{"compound": "infinite-layer CuSrO2", "space_group": "#123", "method": "r2SCAN+U", "net magnetic moment per magnetic atom with unconstrained spin directions [μ_B]": 0.00}
{"compound": "Rh3GaFeCu3O9", "space_group": "#156", "method": "r2SCAN+U", "net magnetic moment per magnetic atom with unconstrained spin directions [μ_B]": 0.00}
{"compound": "Ir2Mg2Ca3SrO12", "space_group": "#201", "method": "r2SCAN", "net magnetic moment per magnetic atom with unconstrained spin directions [μ_B]": 0.00}
{"compound": "TlWO3", "space_group": "I41/a", "method": "r2SCAN+U", "net magnetic moment per magnetic atom with unconstrained spin directions [μ_B]": 0.87}
{"compound": "MoMgO3", "space_group": "#63", "method": "r2SCAN+U", "net magnetic moment per magnetic atom with unconstrained spin directions [μ_B]": 0.00}
{"compound": "CoCuO2", "space_group": "#29", "method": "r2SCAN+U", "net magnetic moment per magnetic atom with unconstrained spin directions [μ_B]": 0.00}
{"compound": "Mg10MnBi6Te2", "space_group": "Pm", "method": "r2SCAN+rVV10", "net magnetic moment per magnetic atom with unconstrained spin directions [μ_B]": 0.00}
{"compound": "BaCuO2", "space_group": "C2", "method": "r2SCAN+U+rVV10", "net magnetic moment per magnetic atom with unconstrained spin directions [μ_B]": 0.00}
{"compound": "MoZr2O6", "space_group": "#2", "method": "r2SCAN+U", "net magnetic moment per magnetic atom with unconstrained spin directions [μ_B]": 2.00}
{"compound": "MoNbO4", "space_group": "#65", "method": "r2SCAN+U", "net magnetic moment per magnetic atom with unconstrained spin directions [μ_B]": 0.00}
{"compound": "infinite-layer CuCaO2", "method": "r2SCAN+U", "net magnetic moment per magnetic atom with unconstrained spin directions [μ_B]": 0.00}
{"compound": "IrYO4", "space_group": "#14", "method": "r2SCAN", "net magnetic moment per magnetic atom with unconstrained spin directions [μ_B]": 0.00}